1. KRb₃BeP₂ in No. 160: r2SCAN (remark: doubtful) hole eff. mass (directional harmonic avg.) 2.338 m_e
2. Sb₂B₃P₄As in No. 160: PBEsol volume 17 Å^3/atom